First-principles data

Compound & System & Theory & Remark & Result \\
\hline
amorphous ternary oxide containing indium and gallium in a mole ratio of 1 to 2 & In atom (with a share of the trapped electrons; neighbours O at 2.19, 2.20 and 2.46 Å; nearest metal In at 3.01 Å; 2.85 Å from the defect) at interstitial H (charge -1; as a hydroxyl; nearest metals Ga at 2.5 Å, Ga at 2.6 Å, In at 2.9 Å, In at 3.1 Å and Ga at 3.3 Å) & HSE06 ΔSCF on r2SCAN geometries & not checked against measurements; a learned potential made the glass; it may ionize in a larger cell; metals trap two of the electrons, and in HSE06 such forms are almost never as stable as charge +1; without the cell's charged background, about 0.2 eV higher per unit of positive charge & core-level In 3d binding-energy shift (relative to its element's mean in the defect-free film) -0.77 eV \\
CH3 adsorbed on the (111) face of iridium already covered with 1.9 cyclopentadienyl ligands per square nanometer & supercell area of 1.61 nm² & RPBE//rev-vdW-DF2 & the same calculation in rev-vdW-DF2 missed its lab check on clean surfaces; the layer has a lower arrangement that the search missed; the clean surface's cell may differ in width & change in adsorption energy from the clean surface (positive if weaker) 0.22 eV \\
otherwise H-terminated Si(110) & reaction BH2* + H* → BH* + H2(g) (elimination from an adsorbed fragment; the group's H leaves with the other site's H) at two bonded surface atoms (Ge-BH2 and Ge-H), cell area 1.25 nm² & HSE06-D3(BJ)//r2SCAN+rVV10 & its k-points omit Γ, so the gap may be too wide & theoretical gap of the thin slab with its surface states (before the step) 2.33 eV; highest occupied level of the slab (before the step, relative to vacuum) -5.51 eV; lowest unoccupied level of the slab (before the step, relative to vacuum) -3.18 eV; theoretical gap of the thin slab with its surface states (after the step, with any gaseous product gone) 2.01 eV; highest occupied level of the slab (after the step, with any gaseous product gone, relative to vacuum) -5.34 eV; lowest unoccupied level of the slab (after the step, with any gaseous product gone, relative to vacuum) -3.33 eV \\
additional molybdenum atom in the amorphous MgSiO3 matrix & charge state +4, EF at midgap, averaged over the lowest-energy site of each cell & HSE06 on r2SCAN geometries & not checked against measurements; a learned potential made the glass & solution energy (against a free Mo atom) -1.64 eV \\
zinc blende ZnS doped with 8.33% Ca on the cation sites & 0 GPa, Zn44Ca4S48 quasirandom supercell, single configuration & r2SCAN+rVV10 & the same calculation in HSE06 missed its lab check & theoretical band gap (counting any defect levels) 2.7 eV \\
low-cristobalite SiO2(101) (single-silanol coverage: 4.9 nm⁻²) & band of the bend of OH bonded to Si (mixed with the Si-O stretch of OH bonded to Si; motion of the slab's own bonds; the lower in wavenumber of 2 such; one mode per cell) at the reacting site before the step O-SiMe3* + AlMe3 → O-AlMe2* + SiMe4 (earlier: SiMe3(NMe2) binds at O-H and loses NMe2 as HNMe2), 1.6 nm² surface cell & rev-vdW-DF2 & such values missed their lab check in r2SCAN+rVV10 & harmonic wavenumber 866 cm-1 \\
interfacial W replacing Ni in the CSL-matched interface of NiAl(110) with a two-layer graphene stack & 1 solute atom/1.04 nm², supercell matching 9:20 surface cells, rotation θ = 30°, ε(graphene) = 0.8%, -1.2% & r2SCAN+rVV10 & not checked against measurements; an idealized interface, with no sites tried inside the graphene & segregation energy from a substitutional site in bulk NiAl (negative if bound) (most stable site) -0.14 eV \\
amorphous Ga-Zn oxide (Ga:Zn = 1:2) & O atom (neighbours Ga at 1.85 Å (which has 4 O), Zn at 1.92 Å (4 O), Zn at 1.94 Å (4 O)), defect-free, quenched sample 1, 1 eV broadening, energy scale calibrated to ZnO's measured peak & r2SCAN with a full core hole & such values missed their lab check; a learned potential made the glass & peak energy of the O K-edge absorption (5th of 5 peaks) 546.0 eV \\